## trigonal HgSnSe in P3m1, #156
r2SCAN+rVV10 results
mean Hg Bader volume: 29.3 Å^3
mean Sn Bader volume: 23.6 Å^3
mean Se Bader volume: 29.6 Å^3

## LaCuSe2 in P3m1
r2SCAN+rVV10 results
EFG V_zz (La): 1.58 ×10²¹ V/m²
La quadrupolar asymmetry parameter η_Q: 0.00
magnitude of C_Q(La): 7.87 MHz
highest nuclear quadrupole resonance frequency of lanthanum: 1.69 MHz
EFG V_zz (Cu): -0.99 ×10²¹ V/m²
Cu quadrupolar asymmetry parameter η_Q: 0.00

## monoclinic Rh3As2 in P21/m, #11
r2SCAN meta-GGA results
volume per atom: 17.6 Å³ per atom

## hexagonal LaYH2I4 in P-6m2, #187
r2SCAN+rVV10 results
mean La Bader volume: 20.5 Å^3
mean Y Bader volume: 15.2 Å^3
mean H Bader volume: 8.8 Å^3
mean I Bader volume: 43.1 Å^3

## monoclinic HfVO4F in C2/m, #12
r2SCAN meta-GGA results
heat of formation: -3.21 eV/atom

## K2AgFeCl6 in P21/c
r2SCAN+U+rVV10 results
paramagnetic Curie–Weiss temperature: -167 K

## orthorhombic RbZnCl3 in Cmc21, #36
r2SCAN+rVV10 results
NN Zn–Cl separation: 2.22 angstrom
NN Rb–Cl separation: 3.38 angstrom

## PaGeMoO6 in P-31c
r2SCAN+U results
electron effective mass for density of states calculations: 24 m0
electron effective density of states (Nc) at room temperature: 2.9e+21 cm^-3
gap to the next-higher conduction band in the same spin channel: 0.00 eV
effective mass of a hole (m*_h): 5.7 m0
effective hole mass for density of states calculations: 4.8 m0
VB effective density of states at room temperature: 2.7e+20 cm^-3

## monoclinic Ba2Ir2Si2B in C2/m, #12
r2SCAN meta-GGA results
DOS at the Fermi level (SOC included): 0.33 per eV per atom

## tetragonal RbK2ZnCl5 in I4/mcm, #140
r2SCAN+rVV10 results
computed minimum direct energy gap: 5.03 eV

## rhombohedral La2PtBr2 in R-3m, #166
r2SCAN+rVV10 results
volume per atom: 31.6 Å³ per atom

## hexagonal DyRh3B2 in P6/mmm, #191
r2SCAN meta-GGA results
K_0: 228 GPa